* ordered PbZr0.5Hf0.5O3 (space group Fm-3m): PBE+rVV10L (remark: doubtful) hole effective mass (harmonic mean over directions) 1.596 m_e
* TiNbN2 (space group P4/mmm): DFT (LDA) average volume per atom 9.8 Å³/atom
* hcp Pd (space group P63/mmc), started as hcp: DFT-PBE ρ 11.49 g/cc, ⟨dNN⟩ 2.766 Å, cell length a 2.766 Å, unit-cell parameter c 4.641 Å, closest interatomic contact involving palladium 2.766 Å; vs measured: Pd (Fm-3m): density 12 g/cm³ (at STP)
* AsGaSe2Te (space group R3m): PBEsol+D3(BJ) average volume per atom 22.1 Å³/atom
* ordered CdS0.5Se0.5 (space group P-4m2), +1.5% equibiaxial strain in (001): vdW-DF-cx lowest q = 0 optical phonon frequency ν_opt (minus sign if imaginary) 40.77 1/cm
* NaAuO2 (space group Cmcm): DFT-PBE theoretical min. direct gap 1.530 eV
* rock-salt ScN, +1.5% equibiaxial strain in (001): DFT-PBE E_strained − E_unstrained 6.492 meV/atom, average in-plane normal stress (+ tensile, − compressive) 5.902 GPa
* Nb3Zn (space group Pmm2): DFT-PBEsol ρ 8.491 g/cc, ⟨dNN⟩ 2.649 Å, cell length a 2.649 Å, unit-cell parameter b 4.787 Å, unit-cell parameter c 5.306 Å, avg. NN distance at the Nb site (12 neighbors) 2.891 Å